DFT results

Q: What does HSE06@PBE give for MoLiCs₂F₆ (Fm3̄m, No. 225)?
A: The largest atomic spin magnetic moment is 2.446 μB.

Q: What does MACE-MPA-0 (machine-learned potential) give for SnCSi₂O₈ (C2, No. 5) (-1.5% isotropic strain within the (001) plane)?
A: The volume per atom is 12.4 Å^3/atom.

Q: What does r2SCAN give for ordered ScIn₀.₅Ga₀.₅O₃ (P3̄m1, No. 164) (+0.75% axial strain in the [0001] direction)?
A: The computed minimum direct band gap is 2.519 eV.

Q: What does PET-OMAD-S (machine-learned potential) give for InHfBaSi₂ (Cmmm, No. 65) (remark: without LO-TO splitting)?
A: The top zone-centre optical mode is 427 cm-1.

Task: estimate the r2SCAN result for Hf₂ZrPb₃O₉ (Pmm2, No. 25).
Answer: E_f -2.74 eV atom⁻¹

Task: estimate the LDA result for VHfCr₄C₄ (C2/m, No. 12).
Answer: electronic density of states near the Fermi level (within about 0.2 eV) 0.973 states/eV per atom and largest atomic spin magnetic moment 0.002 μB

Task: estimate the PBE+D3(BJ) result for tin disulfide (Fd3̄m, No. 227).
Answer: relative energy vs. the P63mc polymorph 4.48 meV/atom

Q: What does HSE06@PBE give for ordered Na₀.₅Li₀.₅Ta₀.₅Nb₀.₅O₃ (R3, No. 146)?
A: The computed bandgap energy is 5.10 eV.